DFT results

Crystal & Space group & Method & Result & experiment \\
\hline
Co4Ni & I4/m & r2SCAN+SOC & anisotropy constant K -0.80 MJ/m³; magnetocrystalline energy -0.054 meV per magnetic atom & Co0.8Ni0.2 (alloy, hcp, P63/mmc): magnetic anisotropy constant = 0.17 MJ/m³ (single crystal, K1 (Ku1), minor fcc phase present, torque magnetometry) \\
V6AuAs & Pm-3 & r2SCAN+SOC & anisotropy constant K -0.53 MJ/m³; magnetocrystalline energy -0.062 meV per magnetic atom & - \\
zeta-Mn2N & Pbcn & r2SCAN+SOC & anisotropy constant K 0.73 MJ/m³; magnetocrystalline energy 0.076 meV per magnetic atom & - \\
Pd2PtAg & R3m & r2SCAN+SOC & anisotropy constant K -2.55 MJ/m³; magnetocrystalline energy -0.33 meV per magnetic atom & - \\
CoNiAl2 & P4/mmm & r2SCAN+SOC & anisotropy constant K -0.062 MJ/m³; magnetocrystalline energy -0.018 meV per magnetic atom & - \\
Fe5Co3 & Pmmm & r2SCAN+SOC & anisotropy constant K 0.036 MJ/m³; magnetocrystalline energy 0.0026 meV per magnetic atom; μ₀H_a 0.037 T; magnetic hardness parameter 0.09; upper bound on (BH)_max 71 kJ/m³ & - \\
Ni2Pd6Ag & P-6m2 & r2SCAN+SOC & anisotropy constant K -0.23 MJ/m³; magnetocrystalline energy -0.093 meV per magnetic atom & - \\
Nb2Co3B2 & C2/m & r2SCAN+SOC & anisotropy constant K 0.55 MJ/m³; magnetocrystalline energy 0.13 meV per magnetic atom & - \\
CoNiCuSi & F-43m & r2SCAN+SOC & anisotropy constant K 0.085 MJ/m³; magnetocrystalline energy 0.023 meV per magnetic atom & - \\
Ti3CrIn2C2 & P3m1 & r2SCAN+SOC & anisotropy constant K 0.080 MJ/m³; magnetocrystalline energy 0.059 meV per magnetic atom & - \\
Sc2TaCo2 & Immm & r2SCAN+SOC & anisotropy constant K 0.34 MJ/m³; magnetocrystalline energy 0.090 meV per magnetic atom & - \\
Fe2NiPd & I4/mmm & r2SCAN+SOC & anisotropy constant K 0.48 MJ/m³; magnetocrystalline energy 0.049 meV per magnetic atom; μ₀H_a 0.73 T; magnetic hardness parameter 0.47; upper bound on (BH)_max 528 kJ/m³ & - \\
CuNiS4 & C2/c & r2SCAN+SOC & anisotropy constant K 0.050 MJ/m³; magnetocrystalline energy 0.017 meV per magnetic atom & - \\
Co2NiAlC & P4/mmm & r2SCAN+SOC & anisotropy constant K 0.46 MJ/m³; magnetocrystalline energy 0.074 meV per magnetic atom & - \\
MnFeZn2 & P4mm & r2SCAN+SOC & anisotropy constant K -0.98 MJ/m³; magnetocrystalline energy -0.17 meV per magnetic atom & - \\
Y3Co2Au & P4/mmm & r2SCAN+SOC & anisotropy constant K -0.97 MJ/m³; magnetocrystalline energy -0.38 meV per magnetic atom & - \\